With DFT-LDA, we obtain for the (0001) surface of trigonal CoNi2 [P-3m1] (d_slab = 6.0 Å) a work function Φ of 5.24 eV.
Calculations on substitutional bromine on the selenium site (site 1 of 2) in trigonal W2S3Se [P3m1] (site fraction 1/6) with PBE+D3(BJ) yield a theoretical E_gap (HOMO-LUMO) of 0.000 eV.
Calculations on the (100) surface of tetragonal Zn3STe2 [I-4m2] (d_slab = 6.3 Å) with Stillinger-Weber (force field) yield a surface energy per unit area of 0.81 J/m2.
Calculations on the (110) surface of orthorhombic ZrTaSi4 [F222] (d_slab = 8.5 Å) with GGA-PBEsol yield a work function Φ of 4.24 eV.